Simulation summary

## Cu2O (Pn-3m)
HSE06 results
computed VBM–CBM gap: 1.96 eV
measured: band gap 2.17 eV (cuprite)

## AsIn2AlO6 (R3, rhombohedral)
HSE06 results
computed VBM–CBM gap: 3.27 eV